ZnInGaO4 (R3m), B on In's site, ordered model, charge +3, 1 unpaired electron, B relaxed off the site / DFT (r2SCAN) / distance from B to O (the nearest O among the neighbors of B and of its starting site) 1.48 Å / stretching force constant between B and O (the nearest O among the neighbors of B and of its starting site) 8.6 eV/Å² / distance from B to O (the 2nd nearest O among the neighbors of B and of its starting site) 1.50 Å / stretching force constant between B and O (the 2nd nearest O among the neighbors of B and of its starting site) 7.8 eV/Å² / distance from B to O (the 3rd nearest O among the neighbors of B and of its starting site) 1.50 Å / stretching force constant between B and O (the 3rd nearest O among the neighbors of B and of its starting site) 7.1 eV/Å²